Simulation summary

compound & space group & method & shear modulus [GPa] & Young's modulus [GPa] \\
\hline
intermetallic MgPdZn & Cmcm & DFT-r2SCAN & 31 & 84 \\